DFT results

| compound | system | theory | remark | attacked-Ti Bader charge [e] | Bader effective charge of the departing O atom [e] | Bader charge on the O atom of the molecule [e] | Bader charge on the transferred H atom [e] |
|---|---|---|---|---|---|---|---|
| amorphous TiO2 network | reaction Ti-O + H2O → Ti-OH + H-O of one molecule with one Ti-O bond, in the product formed at one 1.88 Å bond chosen for its low-lying saddle point, between the attacked Ti (bonded to 5 O) and the leaving O (bonded to 3 Ti, at 101° and 127° to the bond) | r²SCAN+rVV10 | a learned potential made the glass; other bonds change too; the attacked bond doesn't fully break | 2.33 | -1.27 | -1.26 | 0.64 |